DFT results

ScPaTe4 (space group C2/m)
functional: r2SCAN+rVV10
3d-projected electron count per Sc site in the occupied bands: 1.7
band center ε_3d − E_VBM of occupied Sc states: -1.76 eV
6d-projected electron count per Pa site in the occupied bands: 2.9
5f-projected electron count per Pa site in the occupied bands: 1.6
band center ε_5f − E_VBM of occupied Pa states: -1.04 eV
5s-projected electron count per Te site in the occupied bands: 1.7